According to HSE06, N_O near the Al$_2$O$_3$/Al$_{0.25}$Ga$_{0.75}$N(0001) interface (1.7 Å into the amorphous Al2O3 from interface 2, the N face, (000-1), of Al0.25Ga0.75N against Al2O3, at a site bonded to 3 Al, Fermi level at the VBM of Al0.25Ga0.75N, against N2 molecules and O2 molecules) (remark: one site in one model; a lower electronic state wasn't relaxed; includes a wider rearrangement of the stack; not converged with the cell's size; not checked against measurements) has a formation energy (q = +3) of 3.61 eV. At the HISS level, interstitial oxygen near the interfaces of a HfO$_2$/SiO$_2$ bilayer dielectric on Si(001) (1.6 Å into the amorphous HfO2 from interface 2, the first interface of SiO2 with HfO2, bonded to 4 Hf at charge -2, Fermi level at the VBM of Si, against O2 molecules) (remark: one site in one model; not checked against measurements) shows a formation energy (q = -2) of -2.13 eV.